Computed values

## magnesium zirconium nitride MgZrN2 (No. 166), P = 10 GPa
HSE results
calculated smallest direct gap: 3.046 eV